Simulation summary

YMg2Sn2 (P4/mmm)
functional: r2SCAN
compression modulus: 56 GPa

CeFeSi2 (P-1)
functional: r2SCAN
compression modulus: 90 GPa

SrSbS2F (P-1)
functional: r2SCAN+rVV10
compression modulus: 32 GPa

ScZrRuAl (P4mm)
functional: r2SCAN
compression modulus: 125 GPa